r²SCAN+D3(BJ)-ATM run on Rh5InAl4 in P4/mmm, (110) surface, 8.4 Å film finished: density of states within about 0.2 eV of the Fermi level = 0.412 states/eV per atom